First-principles data

1. CsF6LaPb (P321, No. 150): DFT-r2SCAN electron band mass 0.80 m0
2. Al4CdMnO8 (F-43m, No. 216): TM electron band mass 0.33 m0
3. LiLuTe2 (R-3m, No. 166): r2SCAN+SOC electron band mass 0.39 m0
4. AgGaSTe (I2_12_12_1, No. 24): DFT-r2SCAN electron band mass 0.13 m0
5. F6SrZn2 (P-31m, No. 162): DFT-HSE06 electron band mass 0.53 m0
6. TiSiO4 (titanium orthosilicate) (P6_3mc, No. 186): DFT (LDA) electron band mass 2.70 m0
7. MgO6TaV (Cm, No. 8): DFT-r2SCAN (remark: doubtful) electron band mass 2.48 m0
8. In3P2As (P63mc): DFT-PBEsol (remark: doubtful: the gap is so narrow that the bands may be inverted) electron band mass 0.02 m0
9. Lu2Mg3N3O3Sc (C2/m, No. 12): HLE16 electron band mass 0.38 m0
10. Rb2ZrCl4Br2 (I4/m): DFT-PBEsol (remark: doubtful) electron band mass 1.84 m0
11. S4ScTl5 (C2/m, No. 12), ultrathin sheet, 1 layer: r2SCAN+rVV10 electron band mass 0.27 m0
12. BeNaP (P-6m2, No. 187): DFT-r2SCAN electron band mass 0.40 m0
13. Sr3As2 (tristrontium diarsenide) (Immm, No. 71): DFT-HSE06 electron band mass 0.20 m0
14. ScSe2 (P-1, No. 2), ultrathin sheet, 3 layers: HISS+SOC (remark: doubtful) electron band mass 1.19 m0
15. AlGaSSe (P3m1, No. 156), ultrathin sheet, 4 layers: r2SCAN+D3(BJ) electron band mass 0.54 m0
16. Br4H4O3SZr4 (R3m, No. 160): rev-vdW-DF2 electron band mass 1.62 m0
17. Al4In2SeTe5 (Cm, No. 8): rev-vdW-DF2 electron band mass 0.21 m0
18. AlBaGa3O7 (P6_3, No. 173): DFT-r2SCAN electron band mass 0.35 m0
19. Mo4S5Se2Te (Pm, No. 6), ultrathin sheet, 3 layers: HISS electron band mass 0.44 m0
20. GaPt2SbZr2 (I-42d, No. 122): DFT-HSE06 electron band mass 0.81 m0
21. Sn2SrTe3 (P-3m1, No. 164): DFT-PBEsol electron band mass 0.16 m0
22. Ba2HfO14Sn4Zr (C2, No. 5): WC electron band mass 0.41 m0
23. Al2As2Sr (P6_3/mmc, No. 194): DFT-HSE06 electron band mass 0.31 m0
24. Br3ILiMnNa (P1, No. 1): DFT-r2SCAN (remark: doubtful) electron band mass 4.28 m0
25. Ba2PbF6 (Immm): DFT (LDA) electron band mass 0.95 m0
26. Zr2TiPd3GeSi2 (Imm2): DFT-r2SCAN (remark: doubtful) electron band mass 0.83 m0
27. Cd3HgS10Zn6 (Pm, No. 6): DFT (LDA) electron band mass 0.13 m0
28. Fr2Ni3Te4 (Fmmm, No. 69): BEEF-vdW (remark: doubtful) electron band mass 0.75 m0
29. Sr2HfZrO6 (P4/m): DFT-r2SCAN electron band mass 0.53 m0
30. CoI3 (C2/m): DFT-HSE06 (remark: doubtful) electron band mass 1.13 m0
31. Ac2Cu2O2SSe (Imma, No. 74): DFT-r2SCAN electron band mass 0.33 m0
32. MgS2SeZn2 (Imm2, No. 44): vdW-DF2 electron band mass 0.17 m0